First-principles data

Crystal & Space group & System & Theory & Remark & Result \\
\hline
hydroxylated m-HfO2(-111) with terminal and bridging OH coverages of 2.3 and 2.3 nm⁻² & - & O atom (bonded to C, and to Hf of the surface; one of 2 alike) of intact adsorbed CO2, θ = 0.76 nm⁻² & r2SCAN on r2SCAN+rVV10 geometries & at best metastable, as a reacted form is lower & ground-state Bader charge of O -1.24 e; final-state Bader charge of O, including the core-hole charge -0.70 e; adsorbate Bader electron gain in the core-hole state (overstates charge transfer) 0.34; max–min spread in initial-state O 1s chemical shifts among like atoms 0.09 eV \\
α-Al2O3 & R-3c & F-on-O substitution, charge state -1 & r2SCAN & - & average Bader charge of 3 O atoms 2.7 Å from the defect center -1.69 e; average Bader charge of 2 O atoms 2.8 Å from the defect center -1.69 e; Bader charge of one Al atom 2.9 Å from the defect center 2.51 e; Bader charge of one O atom 3.2 Å from the defect center -1.71 e; Bader charge of one Al atom 3.6 Å from the defect center 2.51 e; Bader charge of one O atom 3.8 Å from the defect center -1.66 e \\
wurtzite ZnO & P63mc & In on Zn's site next to Mg on Zn's site, charge +1, atom: O with 1 Mg at 1.99 Å, 2 Zn at 2.01 Å and 1 In at 2.06 Å, 2.0 Å from the defect & r2SCAN & - & ground-state Bader charge of O -1.34 e; defect-induced change in the Bader charge on oxygen -0.07 e \\
c-In2O3 & - & As-on-O substitution, charge state +1 & r2SCAN & - & Bader charge of one O atom 1.9 Å from the defect center -1.22 e; Bader charge of one In atom 2.4 Å from the defect center 1.62 e; average Bader charge of 2 In atoms 2.6 Å from the defect center 1.77 e; Bader charge of one O atom 3.0 Å from the defect center -1.28 e; average Bader charge of 2 O atoms 3.1 Å from the defect center -1.29 e; Bader charge of one In atom 3.2 Å from the defect center 1.86 e \\
low quartz (O2Si) & - & complex formed by a F-on-O substitution and an As-on-Si substitution, charge state -2 & r2SCAN & - & Bader charge of one O atom 3.6 Å from the defect center -1.61 e; average Bader charge of 3 O atoms 3.8 Å from the defect center -1.61 e; Bader charge of one O atom 4.0 Å from the defect center -1.60 e; Bader charge of one Si atom 4.1 Å from the defect center 3.22 e; Bader charge of one O atom 4.5 Å from the defect center -1.61 e; Bader charge of one O atom 4.6 Å from the defect center -1.61 e \\
cubic Y2O3 & Ia-3 & N on O's site next to a vacancy of O, charge +1, atom: O with 4 Y at 2.23 to 2.40 Å, 2.8 Å from the defect & r2SCAN & - & ground-state Bader charge of O -1.48 e; defect-induced change in the Bader charge on oxygen -0.01 e \\
Si(100)-(2×1), with one NH2 and one H on each dimer, and every NH2 on the same side of the row & - & O atom (in Cl2MoO; bonded to Mo) of reacted MoO2Cl2 (split into Cl2MoO (on N) and O (on Si)), coverage 0.85 per nm² & r2SCAN on r2SCAN+rVV10 geometries & other products may be lower & ground-state Bader charge of O -0.78 e; final-state Bader charge of O, including the core-hole charge -0.50 e; adsorbate Bader electron gain in the core-hole state (overstates charge transfer) 0.34 \\
hydroxylated m-ZrO2(001) at a bridging OH coverage of 7.5 nm⁻² & - & surface O atom (bonded to H and 2 Zr, and to Hf of the adsorbate; 0.1 Å above the adsorbate-free surface's top heavy atom) beside the adsorbed product of the step O-H* + HfCl4 → O-HfCl3* + HCl, θ = 0.93 nm⁻² & r2SCAN on r2SCAN+rVV10 geometries & the product may have lower forms & ground-state Bader charge of O -1.33 e; final-state Bader charge of O, including the core-hole charge -0.84 e \\
Ru(0001), with a quarter layer of O in hcp hollows (2×2) & - & surface O atom (bonded to 3 Ru; level with the surface's top heavy atom; one of 4 alike) & r2SCAN on r2SCAN+rVV10 geometries & - & ground-state Bader charge of O -0.87 e; final-state Bader charge of O, including the core-hole charge -0.65 e \\
AlN(0001) with its top Al layer fully capped by NH2 and NH3 in a 3:1 ratio & - & O atom (bonded to C and Al; accepting 2 H bonds from N) of intact adsorbed AlMe2(OiPr), θ = 1.00 nm⁻² & r2SCAN on r2SCAN+rVV10 geometries & the slab has an unscreened polarization field & ground-state Bader charge of O -1.38 e; final-state Bader charge of O, including the core-hole charge -0.80 e; adsorbate Bader electron gain in the core-hole state (overstates charge transfer) 0.12 \\
bare amorphous InGaZnO4 & - & O atom (bonded to H and C, and to Zn of the surface; donating an H bond to O) of intact adsorbed MeOH, coverage 0.86 per nm² & r2SCAN on r2SCAN+rVV10 geometries & one small patch, and a learned potential made the glass & ground-state Bader charge of O -1.23 e; final-state Bader charge of O, including the core-hole charge -0.74 e; adsorbate Bader electron gain in the core-hole state (overstates charge transfer) 0.22 \\
bare TiN(100) & - & O atom (bonded to C, and to Ti of the surface; O-C 1.22 Å, O-surface Ti 2.14 Å; one of 2 alike) of intact adsorbed tricarbonyl(2,3-dimethylbutadiene)ruthenium, coverage 0.86 per nm² & r2SCAN on r2SCAN+rVV10 geometries & - & ground-state Bader charge of O -1.24 e; final-state Bader charge of O, including the core-hole charge -0.78 e; adsorbate Bader electron gain in the core-hole state (overstates charge transfer) 0.77 \\
monoclinic HfO4Zr & Pc & complex formed by a Hf vacancy defect and a W-on-Hf substitution, -2 charge state, polar o-phase, Hf and Zr ordered on alternate (001) planes & r2SCAN & - & Bader charge of one O atom 1.0 Å from the defect center -1.00 e; average Bader charge of 2 O atoms 2.4 Å from the defect center -1.23 e; Bader charge of one O atom 2.5 Å from the defect center -1.21 e; average Bader charge of 2 O atoms 2.6 Å from the defect center -1.29 e; average Bader charge of 2 O atoms 3.1 Å from the defect center -1.27 e; Bader charge of one O atom 3.2 Å from the defect center -1.27 e \\
Ge(100)-(2×1), with one OH and one H on each dimer, and every OH on the same side of the row & - & surface O atom (bonded to Ge, and to B of the adsorbate; level with the adsorbate-free surface's top heavy atom) beside the adsorbed product of the step O-H* + BCl3 → O-BCl2* + HCl, coverage 0.78 per nm² & r2SCAN on r2SCAN+rVV10 geometries & the product may have lower forms & ground-state Bader charge of O -1.45 e; final-state Bader charge of O, including the core-hole charge -0.87 e \\
anatase O2Ti & I41/amd & complex formed by interstitial H and an O vacancy defect, charge state +1 & r2SCAN & the H fills the vacancy & average Bader charge of 2 O atoms 3.7 Å from the defect center -1.16 e; average Bader charge of 2 O atoms 3.8 Å from the defect center -1.15 e; Bader charge of one O atom 4.0 Å from the defect center -1.15 e; average Bader charge of 2 Ti atoms 4.3 Å from the defect center 2.33 e \\
bare Mo(110) & - & O atom (bonded to C, and to 3 Mo of the surface) of intact adsorbed acetic acid, coverage 0.89 per nm² & r2SCAN on r2SCAN+rVV10 geometries & - & ground-state Bader charge of O -1.17 e; final-state Bader charge of O, including the core-hole charge -0.77 e; adsorbate Bader electron gain in the core-hole state (overstates charge transfer) 0.60 \\
Ir(111), with a quarter layer of O in fcc hollows (2×2) & - & surface O atom (bonded to 2 Ir, and to Si of the adsorbate; 0.5 Å above the adsorbate-free surface's top heavy atom) beside intact adsorbed SiH2, coverage 0.98 per nm² & r2SCAN on r2SCAN+rVV10 geometries & at best metastable, as a reacted form is lower; a bond of the surface opens & ground-state Bader charge of O -1.20 e; final-state Bader charge of O, including the core-hole charge -0.84 e \\
beta-Ga2O3 & - & complex formed by an O self-interstitial and an O self-interstitial, charge -2, atom: O with 4 Ga at 1.92 to 2.19 Å and 1 O at 2.25 Å, 2.3 Å from the defect & r2SCAN & - & ground-state Bader charge of O -1.30 e; defect-induced change in the Bader charge on oxygen 0.01 e \\
HfSiO4 & I41/amd & F on O's site next to interstitial H, charge 0 & r2SCAN & - & average Bader charge of 3 O atoms 2.8 Å from the defect center -1.47 e; average Bader charge of 2 O atoms 3.2 Å from the defect center -1.47 e; Bader charge of one O atom 3.3 Å from the defect center -1.48 e; Bader charge of one Si atom 3.4 Å from the defect center 3.18 e; Bader charge of one Hf atom 4.0 Å from the defect center 2.73 e; Bader charge of one O atom 4.2 Å from the defect center -1.47 e \\
clean NiSi(010) surface (indexed in Pnma with b as the shortest axis) & - & O atom (in C5CrO5; bonded to C; one of 4 alike) of reacted Cr(CO)6 (split into C5CrO5 (on Ni and Si) and CO (on Ni)), θ = 0.89 nm⁻² & r2SCAN on r2SCAN+rVV10 geometries & the thin slab distorts; the surface is metastable, as it has a lower form; other products may be lower & ground-state Bader charge of O -1.16 e; final-state Bader charge of O, including the core-hole charge -0.73 e; adsorbate Bader electron gain in the core-hole state (overstates charge transfer) 0.81; max–min spread in initial-state O 1s chemical shifts among like atoms 0.56 eV \\
gaseous trifluoroacetylacetone (enol) (Htfac) & - & O atom (bonded to H and C; donating an H bond to O), molecule in isolation & r2SCAN on r2SCAN+rVV10 geometries & - & ground-state Bader charge of O -1.22 e; final-state Bader charge of O, including the core-hole charge -0.72 e \\